- 4H-carborundum, carbon divacancy, 4H polytype, charge 0, on the C site with 4 Si at 1.89 Å, atom: C with 4 Si at 1.87 to 1.93 Å, 3.0 Å from the defect: r²SCAN (remark: the vacancy's electrons may be shared out unevenly) ground-state q_Bader(C) -2.69 e, shift in the QTAIM atomic charge of C from its value in the defect-free crystal 0.04 e
- α-cristobalite SiO2(101) with 4.9 single silanols per nm², C atom (in C3H9O3Si; bonded to 3 H and Si; one of 2 alike) of the adsorbed product of the step O-SiMe3* + O3 → O-SiMe2(CH2-OOOH)* (earlier: SiMe3(NMe2) binds at O-H and loses NMe2 as HNMe2), coverage 0.61 per nm²: r²SCAN on r²SCAN+rVV10 geometries (remark: the product may have lower forms) Bader atomic charge q(C) in the electronic ground state -0.78 e, Bader charge on C in the core-hole state, including the charge of the hole -1.43 e, gain in QTAIM electron population of the adsorbate due to the core hole (exaggerates the charge transfer) 0.07, highest minus lowest initial-state C 1s core-level shift (CLS) among like atoms 0.11 eV
- uncovered (0001) face of ruthenium, C atom (bonded to 2 H and 2 C; one of 2 alike) of intact adsorbed BuSH, coverage 0.99 per nm²: r²SCAN on r²SCAN+rVV10 geometries (remark: at best metastable, as a reacted form is lower; the hole is probably overscreened in this small cell) Bader charge on C in the core-hole state, including the charge of the hole -1.07 e, gain in QTAIM electron population of the adsorbate due to the core hole (exaggerates the charge transfer) 0.42
- Si(100)-(2×1) with one NH₂ and one H coadsorbed on each dimer in a non-alternating arrangement along the row, C atom (in C3H9Si; bonded to 3 H and Si; one of 3 alike) of the adsorbed product of the step N-H* + SiMe3(NMe2) → N-SiMe3* + HNMe2, coverage 0.85 per nm²: r²SCAN on r²SCAN+rVV10 geometries (remark: the product may have lower forms) Bader atomic charge q(C) in the electronic ground state -0.76 e, Bader charge on C in the core-hole state, including the charge of the hole -1.40 e, gain in QTAIM electron population of the adsorbate due to the core hole (exaggerates the charge transfer) 0.09, highest minus lowest initial-state C 1s core-level shift (CLS) among like atoms 0.18 eV
- uncovered (111) face of copper, C atom (in C2H6ClSi; bonded to 3 H and Si; one of 2 alike) of reacted SiMe2Cl2 (split into C2H6ClSi (on Cu) and Cl (on Cu)), coverage 1.14 per nm²: r²SCAN on r²SCAN+rVV10 geometries (remark: other products may be lower) Bader atomic charge q(C) in the electronic ground state -0.78 e, Bader charge on C in the core-hole state, including the charge of the hole -1.41 e, gain in QTAIM electron population of the adsorbate due to the core hole (exaggerates the charge transfer) 0.56
- bare Rh(111), C atom (bonded to 3 H and C) of intact adsorbed acetic acid, coverage 1.01 per nm²: r²SCAN on r²SCAN+rVV10 geometries (remark: the hole is probably overscreened in this small cell; a charge-transfer final state, so the main line may lie higher) Bader charge on C in the core-hole state, including the charge of the hole -1.10 e, gain in QTAIM electron population of the adsorbate due to the core hole (exaggerates the charge transfer) 0.50
- hydroxylated m-ZrO₂(1̄11) slab with 4.5 bridge-bonded OH per nm² of surface, C atom (in C4H10O3P; bonded to 2 H and 2 C; one of 2 alike) of reacted BuPO3H2 (split into C4H10O3P (on Zr) and H (on O)), coverage 0.75 per nm²: r²SCAN on r²SCAN+rVV10 geometries (remark: other products may be lower) Bader atomic charge q(C) in the electronic ground state 0.10 e, Bader charge on C in the core-hole state, including the charge of the hole -1.04 e, gain in QTAIM electron population of the adsorbate due to the core hole (exaggerates the charge transfer) 0.08, highest minus lowest initial-state C 1s core-level shift (CLS) among like atoms 0.25 eV
- clean NiSi(010) (Pnma setting, b the shortest axis), C atom (bonded to H, N and C, and to Si of the surface) of intact adsorbed pyridine, coverage 0.89 per nm²: r²SCAN on r²SCAN+rVV10 geometries (remark: the thin slab distorts; the surface is metastable, as it has a lower form) Bader atomic charge q(C) in the electronic ground state -0.17 e, Bader charge on C in the core-hole state, including the charge of the hole -0.93 e, gain in QTAIM electron population of the adsorbate due to the core hole (exaggerates the charge transfer) 0.65
- hydroxylated monoclinic HfO₂(1̄11) surface (2.3 terminal OH/nm², 2.3 bridging OH/nm²), C atom (in C9H24HfN3O3; bonded to 2 H, N and C; one of 2 alike) of the adsorbed product of the step O-Hf(NEtMe)3* + O3 → O-Hf(NEtMe)2(NMeCHMe-OOOH)* (earlier: Hf(NEtMe)4 binds at O-H and loses NEtMe as HNEtMe), coverage 0.76 per nm²: r²SCAN on r²SCAN+rVV10 geometries (remark: the product may have lower forms) Bader atomic charge q(C) in the electronic ground state 0.45 e, Bader charge on C in the core-hole state, including the charge of the hole -0.71 e, gain in QTAIM electron population of the adsorbate due to the core hole (exaggerates the charge transfer) 0.15, highest minus lowest initial-state C 1s core-level shift (CLS) among like atoms 0.18 eV
- pristine AlN (101̄0) facet, C atom (bonded to 2 H, O and C) of intact adsorbed EtOH, coverage 1.08 per nm²: r²SCAN on r²SCAN+rVV10 geometries (remark: at best metastable, as a reacted form is lower) Bader atomic charge q(C) in the electronic ground state 0.40 e, Bader charge on C in the core-hole state, including the charge of the hole -0.64 e, gain in QTAIM electron population of the adsorbate due to the core hole (exaggerates the charge transfer) 0.21
- bare Mo(110), C atom (bonded to H and 2 C, and to Mo of the surface; C-C 1.43 to 1.45 Å, C-surface Mo 2.20 Å; one of 2 alike) of intact adsorbed pyridine, coverage 0.89 per nm²: r²SCAN on r²SCAN+rVV10 geometries Bader atomic charge q(C) in the electronic ground state -0.14 e, Bader charge on C in the core-hole state, including the charge of the hole -1.28 e, gain in QTAIM electron population of the adsorbate due to the core hole (exaggerates the charge transfer) 0.85
- pristine NiAl (110) facet, C atom (bonded to 3 H and C; one of 2 alike) of intact adsorbed HNEt2, coverage 1.08 per nm²: r²SCAN on r²SCAN+rVV10 geometries Bader atomic charge q(C) in the electronic ground state -0.02 e, highest minus lowest initial-state C 1s core-level shift (CLS) among like atoms 0.25 eV
- bare Si0.5Ge0.5(100), with buckled dimers (p(2×2)), C atom (in C2H6N; bonded to 3 H and N; one of 2 alike) of reacted SiMe2(NMe2)2 (split into C4H12NSi (on Ge and Si) and C2H6N (on Si)), coverage 0.82 per nm²: r²SCAN on r²SCAN+rVV10 geometries (remark: one random arrangement of the alloy; other products may be lower) Bader atomic charge q(C) in the electronic ground state 0.36 e, Bader charge on C in the core-hole state, including the charge of the hole -0.79 e, gain in QTAIM electron population of the adsorbate due to the core hole (exaggerates the charge transfer) 0.15, highest minus lowest initial-state C 1s core-level shift (CLS) among like atoms 0.20 eV
- hydroxylated alpha-phase Al₂O₃ (0001) with 15.3 × 10¹⁴ bridging OH groups per cm², C atom (bonded to 3 H and Ga) of intact adsorbed GaMe, coverage 0.73 per nm²: r²SCAN on r²SCAN+rVV10 geometries Bader atomic charge q(C) in the electronic ground state -0.45 e, Bader charge on C in the core-hole state, including the charge of the hole -1.21 e, gain in QTAIM electron population of the adsorbate due to the core hole (exaggerates the charge transfer) 0.15
- uncovered (111) face of iridium, C atom (bonded to 3 H and Al) of intact adsorbed AlMe2(OiPr), coverage 0.98 per nm²: r²SCAN on r²SCAN+rVV10 geometries (remark: partly dissociated, with a bond stretched by over 18%) Bader atomic charge q(C) in the electronic ground state -0.74 e, Bader charge on C in the core-hole state, including the charge of the hole -1.36 e, gain in QTAIM electron population of the adsorbate due to the core hole (exaggerates the charge transfer) 0.46
- β-Si3N4(0001) with 6.0 NH2 and 6.0 NH per nm², C atom (in C8H10O2Ru; bonded to 3 C and Ru; one of 2 alike) of the adsorbed product of the step Ru(dmbd)(CO)3 → Ru(dmbd)(CO)2* + CO (dmbd = 2,3-dimethylbutadiene), coverage 0.67 per nm²: r²SCAN on r²SCAN+rVV10 geometries (remark: the product may have lower forms) Bader atomic charge q(C) in the electronic ground state -0.13 e, Bader charge on C in the core-hole state, including the charge of the hole -1.20 e, gain in QTAIM electron population of the adsorbate due to the core hole (exaggerates the charge transfer) 0.12